Calculated properties

Task: estimate the GGA-PBEsol result for Y2Al3S6 in C2 (remark: doubtful: the cell and its end members may not have kept one structure).
Answer: energy of mixing from Al5S6 and Y5S6 in the C2/m structure 99.66 meV/atom